With a mean-field microkinetic model on optB88-vdW//rev-vdW-DF2 (worse than guessing on published processes), we obtain for the thermal ALD cycle CoCl<sub>2</sub> → purge → SiCl<sub>4</sub> → purge → H<sub>2</sub> → purge for CoSi<sub>2</sub> on the Co/Si-terminated (110) surface of CoSi<sub>2</sub> (doses: 10 Pa for 2 s then 100 Pa for 10 s then 100 Pa for 10 s, with 5 s purges) (remark: this model missed its lab check; growth may be false or begin too cold, as the functionals may put it too far downhill; growth from the precursor alone may be false; some by-products' volatility is assumed; unlimited, CVD-like growth from an endless supply of gas, off the film's composition) a net growth per cycle (GPC) of Co at 300 °C of 0.24 atoms/nm², a net growth per cycle (GPC) of Si at 300 °C of 0.00 atoms/nm², a net growth per cycle (GPC) of Co at 400 °C of 2.1 atoms/nm² and a net growth per cycle (GPC) of Si at 400 °C of 0.00 atoms/nm².
With rev-vdW-DF2, we obtain for the band of the Hf-O stretch of O bonded to Hf and Si (mixed with the skeletal bend at Si bonded to two C, N and O; one mode per cell) at the reacting site after the step O-H* + SiMe2(NMe2)2 → O-SiMe2(NMe2)* + HNMe2 on hydroxylated m-HfO<sub>2</sub>(-111) surface (OH coverage: 2.3 nm⁻² terminal, 2.3 nm⁻² bridging) (1.3 nm² cell) (remark: such values missed their lab check in r2SCAN+rVV10; the product may have lower forms; less sure, as it couples to atoms that were held) a harmonic vibrational wavenumber ν̃ of 472 1/cm.
Calculations on a Si vacancy with added H near the interface of pseudomorphic Si0.75Ge0.25 on Si(001) (3.4 Å into the Si0.75Ge0.25 from interface 1) with DFT-r2SCAN (remark: one site in one model; not checked against measurements) yield a detachment energy of hydrogen as a free atom, with the charge state staying at +1 of 3.04 eV, a detachment energy of hydrogen as a free atom, with the charge state staying at -2 of 2.17 eV, a binding energy relative to an isolated H atom with the Fermi level at midgap of Si<sub>0.75</sub>Ge<sub>0.25</sub> (positive = bound) of 2.81 eV and an energy released on binding a free H atom with the Fermi level at the bottom of the Si<sub>0.75</sub>Ge<sub>0.25</sub> conduction band of 2.53 eV.
Calculations on an O atom (bonded to 1 In, 1 Ga and 1 Zn; 3.51 Å from the defect) at an O vacancy (charge 0; the missing O was bonded to 1 In, 1 Ga and 1 Zn; nearest metals Zn at 1.5 Å, In at 1.6 Å, Ga at 2.6 Å, Ga at 3.3 Å and In at 3.7 Å) in melt-quenched amorphous InGaZnO<sub>4</sub> (quench rate 3 K/ps) with LAK on r2SCAN geometries (remark: such values missed their lab check; a learned potential made the glass; the sign means little, as η is near 1) yield a ¹⁷O C_Q of 3.47 MHz.
Calculations on polar Pca2₁ Hf<sub>0.5</sub>Zr<sub>0.5</sub>O<sub>2</sub> containing Tb on 18.8% of cation sites together with compensating O-site vacancies on 4.69% of O sites (stress-free, one quasi-random Hf13Zr13Tb6O61 cell, single domain, axis 1 the long one and 3 along the polarization as counted from fluorite) with DFT-PBEsol (remark: not checked against measurements; the polar phase is strongly distorted; a more distorted form of the stress-free polar phase is lower) yield a piezoelectric stress coefficient e<sub>33</sub> of -0.31 C m⁻², a piezoelectric stress coefficient e<sub>31</sub> of 0.56 C m⁻², a piezoelectric stress coefficient e<sub>32</sub> of -0.32 C m⁻², a piezoelectric stress coefficient e<sub>15</sub> of 0.11 C m⁻² and a piezoelectric stress coefficient e<sub>24</sub> of 0.51 C m⁻².
Calculations on interstitial Mg in rutile SnO2 (space group P42/mnm) (charge +2, no free-carrier scattering, averaged over directions) with r2SCAN + T-matrix and Boltzmann transport (remark: this method missed its lab check on dopants that give free carriers; the defect's scattering is probably a little low) yield a critical defect density n<sub>c</sub> for a 10% loss of lattice thermal conductivity (LTC) at 300 K of 1.9e+19 cm⁻³ and a critical defect density n<sub>c</sub> for a 50% loss of lattice thermal conductivity (LTC) at 300 K of 2.8e+20 cm⁻³.
Calculations on one Cd atom on free-standing monolayer h-BN with a 21.8° tilt boundary of pentagons and heptagons, with N-N bonds with RPBE on r2SCAN+rVV10 geometries (remark: the same calculation in r2SCAN+rVV10 missed its lab check) yield an E<sub>sheet</sub> + E<sub>free</sub> atom − E<sub>sheet</sub>+atom at the most stable site of -0.13 eV, an E<sub>TS</sub> (through-sheet penetration, free atom = 0) of 5.45 eV, an energy of the lowest-energy site referenced to the adatom on the pristine sheet of 0.01 eV and an energy change from an adatom on the pristine sheet to the transition state for crossing the sheet of 5.33 eV.
Calculations on an O vacancy in amorphous In-Zn oxide (In:Zn = 1:3) (mean over samples) with r2SCAN + transition-state theory (remark: a learned potential made the glass; not checked against measurements) yield a defect diffusivity at 100 °C in charge state +2, as log10(D in cm²/s) of -18.9, a defect diffusivity at 200 °C in charge state +2, as log10(D in cm²/s) of -15.1, a defect diffusivity at 300 °C in charge state +2, as log10(D in cm²/s) of -12.7 and a defect diffusivity at 400 °C in charge state +2, as log10(D in cm²/s) of -11.1.
With rev-vdW-DF2, we obtain for the dissociation of adsorbed Al(CH<sub>3</sub>)<sub>2</sub>Cl into adsorbed Al(CH<sub>3</sub>)<sub>2</sub> and Cl on Al/Sc-terminated Al<sub>3</sub>Sc(111) with 7.7 preadsorbed Br atoms per nm² (1.16 nm² cell) (remark: this method missed its lab check on clean surfaces' barriers; the saddle has no imaginary mode on a rigid slab; any barrier to entering the layer is left out; the saddle is mainly another motion than the bond's breaking) an apparent activation barrier, referenced to the gas-phase reactant of 0.52 eV.
Calculations on the O–Zr complex (O<sub>i</sub>–Zr<sub>Y</sub>) in C-type Y<sub>2</sub>O<sub>3</sub> (in its lowest form at each charge) with DFT-HSE06 (remark: not checked against measurements) yield a lowest principal value of the elastic dipole tensor for q = +1, E<sub>F</sub> = E<sub>VBM</sub> (positive = expansive) of -5.6 eV, a middle eigenvalue of the elastic dipole tensor, charge state +1, E<sub>F</sub> at the valence band maximum (positive for lattice expansion) of 1.6 eV and a maximum principal elastic dipole, charge +1, E<sub>F</sub> − E<sub>VBM</sub> = 0 (positive for expansion) of 5.7 eV.
With one-shot HSE06 on r2SCAN+rVV10 orbitals and geometries, we obtain for the 8-cation-layer free-standing (100) slab of NaCl-type MgO (Fm-3m) (2×2 cell, with 4 HF taken up on each face per 35 Å² cell) (remark: not checked against measurements) a surface energy per unit area (mean of both faces, relative to the crystal and free HF at 0 K) of -1.85 J m⁻², an energy referenced to the bulk NaCl-type (Fm-3m) phase and free HF molecules at 0 K of -253.5 meV per cation and a total-energy change on adsorption per HF added to the pristine slab (negative if stabilizing) of -1.550 eV.
Calculations on an O atom (bonded to 2 In and 2 Ga at 1.91 to 2.30 Å) in amorphous indium gallium oxide with an atomic In:Ga ratio of 2:1 (defect-free, quenched sample 8) with HSE06 on r2SCAN geometries (remark: such values missed their lab check; a learned potential made the glass) yield a ¹⁷O C_Q of 3.45 MHz.
Calculations on one impact of a neutral 50 eV Ar atom on Si(100)-(2×1), with one F on each dimer atom (incident along the normal, on a line that passes 1.28 Å from F 1.5 Å above the top and 1.26 Å from Si at the top, slab at 0 K, depths below the host's highest atom, negative above it) with r2SCAN molecular dynamics (remark: one trajectory, not a mean) yield a slab KE at t = 0.8 fs of 0.00 eV, a slab KE at t = 5 fs of 0.00 eV, a slab KE at t = 9.2 fs of 0.02 eV, a slab KE at t = 13.5 fs of 0.59 eV, a slab KE at t = 18.1 fs of 4.64 eV and a slab KE at t = 22.9 fs of 8.82 eV.
Calculations on an O atom (bonded to 3 Ga at 1.81 to 1.92 Å) in amorphous gallium zinc oxide with an atomic Ga:Zn ratio of 2:1 (defect-free, quenched sample 8) with HSE06 on r2SCAN geometries (remark: such values missed their lab check; a learned potential made the glass) yield a ¹⁷O C_Q of 6.12 MHz.
Calculations on the reaction S-S + NH3 → S-NH2 + H-S of one molecule with one S-S bond in GeS<sub>2</sub> in the amorphous state (at one 2.06 Å bond picked as typical, with the attacked S bonded to 2 S, and the leaving S to 1 S and 1 Ge at an angle of 96° to the bond) with r2SCAN+rVV10 (remark: this method missed its lab check on reaction energies; a learned potential made the glass) yield an energy of reaction from the separated gas molecule and glass, negative when energetically favored of 0.18 eV.
With DFT-HSE06, we obtain for an Ag-for-Al substitution in tetragonal GaAlSb<sub>2</sub> (space group #115) (an ordered alloy) (remark: spin-orbit coupling matters here, and is left out; may be too deep; less sure for a partly filled d or f shell) a (2-/-) level relative to the valence band maximum of 0.54 eV and a (2-/-) level's depth below the conduction band minimum of 0.55 eV.
Calculations on the Au interstitial in alpha-AlF<sub>3</sub> (in the growth that favours it most, with chemical potentials relative to the elements of 0 eV for Au) with r2SCAN with HSE06 band edges (remark: a lower state may be missing; not checked against measurements) yield an E<sub>f</sub>(q = +1, E<sub>F</sub> = E<sub>VBM</sub>) of -0.38 eV, an E<sub>f</sub>(q = 0, E<sub>F</sub> = E<sub>VBM</sub>) of 6.79 eV and a formation energy ΔE<sub>f</sub> with the Fermi level at the center of the bandgap of 4.87 eV.
Calculations on gaseous AlMe(PH3) (name: methyl(phosphine)aluminium) with binary-encounter-Bethe (BEB) theory on G0W0 levels//ωB97X-D3(BJ) (remark: not checked against measurements) yield an electron impact energy at maximum σ<sub>ion</sub> of 55 eV.
With rev-vdW-DF2, we obtain for HCO adsorbed on Ru(10-15) precovered with 1.2 dmbd per nm² (1.69 nm² cell, dmbd: 2,3-dimethylbutadiene) a sum of net atomic Bader charges over the adsorbate of -0.85 e, a ΔWF on adsorption of 0.00 eV and a top harmonic vibrational frequency of the adsorbed species of 1931 1/cm.
Calculations on an In atom (with a share of the trapped electrons; neighbours O at 2.07, 2.18, 2.41, 2.46 and 2.55 Å; nearest metal In at 2.94 Å; 3.82 Å from the defect) at interstitial H (charge -1; as a hydroxyl; nearest metals Zn at 2.5 Å, Zn at 2.5 Å, Zn at 2.5 Å, Zn at 2.8 Å and Ga at 3.2 Å) in amorphous In-Ga-Zn oxide (In:Ga:Zn = 1:1:4) with LAK ΔSCF on r2SCAN geometries (remark: not checked against measurements; a learned potential made the glass; it may ionize in a larger cell; metals trap two of the electrons, and in HSE06 such forms are almost never as stable as charge +1; without the cell's charged background, about 0.2 eV higher per unit of positive charge) yield an In 3d core-level shift (CLS) from the mean In binding energy in the pristine film of -0.69 eV.
With RPBE, we obtain for an O vacancy near the interface of HfSiO4 on Si(001) (7.1 Å into the amorphous HfSiO4 from interface 1, the upper (001) face of Si against HfSiO4, total charge 0, reaction: the O vacancy + H2 → 2 H on its cations) (remark: one path at one site in one model; not checked against measurements) a forward energy barrier of 0.79 eV, a back-reaction barrier, E<sub>b</sub>,rev of 0.90 eV and a reaction energy ΔE<sub>r</sub> (E<sub>FS</sub> − E<sub>IS</sub>) of -0.12 eV.
With DD-PBE0 on HSE06 geometries, we obtain for Ir on Al's site in α-Al2O3 (space group R-3c) (charge +1, spin 1/2, about C3 symmetry, nucleus: Al with 6 O at 1.81 to 2.07 Å, 2.72 Å from the atom with the most spin) (remark: the isotropic part lacks core polarization) a ²⁷Al Fermi contact coupling A<sub>iso</sub> of 4.10 MHz and a b(²⁷Al) = (A<sub>∥</sub> − A<sub>iso</sub>)/2 of 1.07 MHz.
With rev-vdW-DF2, we obtain for BiRh(O<sub>2</sub>CCF<sub>3</sub>)<sub>4</sub> in the solid state (molecular crystal, space group Pna21, 4 formula units per primitive cell) (remark: this method missed its lab check on differences between like compounds; this functional's sublimation energies depend on the pseudopotentials) a static sublimation energy without vibrational contributions of 136.7 kJ mol⁻¹, a sublimation enthalpy at 298 K, estimated as the static lattice energy magnitude minus 2RT of 131.8 kJ mol⁻¹, a cohesive energy of the crystal relative to unrelaxed molecules of 149.0 kJ mol⁻¹ and an intramolecular energy change on going from the crystal conformation to the relaxed gas-phase conformation of -12.3 kJ mol⁻¹.
With DFT-HSE06, we obtain for a Ti-for-Zr substitution in tetragonal ZrO<sub>2</sub> (space group #137) (remark: this charge state isn't settled) a Ti–O nearest-neighbour bond length for charge -3 of 2.11 Å and a Ti dopant offset from the lattice site at q = -3 of 0.26 Å.